DFT results

Ni6FeTi (space group P4/mmm) was studied in DFT (r2SCAN), where its ħω_p (intraband, unscreened) equals 3.36 eV, its energy of the lowest-lying plasmon equals 11.81 eV, its plasmonic FOM (−Re ε/Im ε) at 633 nm equals 0.11, its solar absorptance αs (opaque) equals 34 %, its daylight transmission at 10 nm thickness equals 10 % and its width of the energy range where the principal components of Re ε differ in sign equals 0.00 eV.

Within DFT (r2SCAN), Sn4Pd3MnSr2 (space group P-4m2) is found to have a formation energy from the elements of -0.65 eV atom⁻¹.

Ca8RhAg2 (space group C2/m) was studied in DFT (r2SCAN), where its colour parameter L* equals 84, its CIELAB a* equals 0.00, its b* value equals 8 and its C*ab equals 8.

HfGd2O5 (space group C2/c) was studied in DFT (r2SCAN), where its m*_DOS (electrons) equals 1.9 mₑ, its electron effective density of states (Nc) at 300 K equals 6.6e+19 per cm³, its energy separation to the next conduction band of the same spin equals 0.12 eV, its mh* equals 2.6 mₑ, its effective hole mass for density of states calculations equals 4.5 mₑ and its NV (300 K) equals 2.4e+20 per cm³.

Within r2SCAN+rVV10, LiTl3S2 (space group C2/m) is found to have an intralayer electron effective mass of 0.51 mₑ, a m*_DOS (electrons) of 1.4 mₑ, an electron effective density of states (Nc) at 300 K of 4e+19 per cm³, an energy offset of the second conduction band from the first of 0.70 eV, a mh* of 1.2 mₑ and an in-plane hole effective mass of 1.9 mₑ.

Within DFT (r2SCAN), ordered Na1.5Li0.5NpN3 (space group C2/m) is found to have an effective mass of electrons of 4.30 mₑ.

Within r2SCAN+rVV10, C4H14Cl2N2O (space group C2/c) is found to have an electron mass parallel to the b-axis of 0.61 mₑ, a me* (5° from c*) of 0.69 mₑ and a me* at 5° from a of 1.1 mₑ.

Within r2SCAN+rVV10, Sn2Ba2Sb2P (space group C2/m) is found to have a ⟨q_Bader⟩(Ba) of 1.32 e, a ⟨q_Bader⟩(Sn) of 0.31 e, a ⟨q_Bader⟩(Sb) of -0.95 e and a ⟨q_Bader⟩(P) of -1.36 e.

Within DFT (r2SCAN), HgPd2Ca2 (space group Immm) is found to have a Re(ε) at 633 nm of -5.2 and an imaginary part of the dielectric function at 633 nm of 11.

Within r2SCAN+rVV10 shifted to the HSE06 gap, C11H14BrNO2 (space group P-1) is found to have a long-wavelength limit of the optical refractive index n∞ of 1.73, an ε∞ of 3.00, an optical constant n at 589 nm of 1.77, a long-wavelength Δn of 0.302, a Δn(589 nm) of 0.336 and a constringence of 27.

Al9Pd3Sr2 (space group C2/c) was studied in DFT (r2SCAN), where its mean atoms-in-molecules (AIM) basin volume for Sr equals 17.4 Å³, its mean atoms-in-molecules (AIM) basin volume for Pd equals 31.3 Å³ and its mean atoms-in-molecules (AIM) basin volume for Al equals 13.7 Å³.

NaLiTl2Te2 (space group Ibam) was studied in r2SCAN+rVV10, where its Li NQCC (absolute value) equals 0.017 MHz, its maximum lithium nuclear quadrupole resonance (NQR) frequency equals 0.010 MHz, its electric field gradient (EFG) Vzz at thallium nuclei equals -10.3 ×10²¹ V/m², its quadrupole asymmetry parameter for thallium equals 0.10, its electric field gradient (EFG) Vzz at tellurium nuclei equals 5.02 ×10²¹ V/m² and its quadrupole asymmetry parameter for tellurium equals 0.06.

Within DFT (r2SCAN), Al2MgY3 (space group P-3m1) is found to have a colour parameter L* of 81, a CIELAB a* of 1, a b* value of 0.00 and a C*ab of 1.

Within DFT (r2SCAN), ScHf2Zr5 (space group I4/mmm) is found to have a formation energy from the elements of 0.08 eV atom⁻¹.

Ga2Au2ZrSc (space group P-6m2) was studied in DFT (r2SCAN), where its ⟨ε2^inter⟩ (800–2500 nm) equals 24.

Within DFT (r2SCAN), PaSiB (space group P-6m2) is found to have a N(EF) with SOC of 0.45 per eV per atom.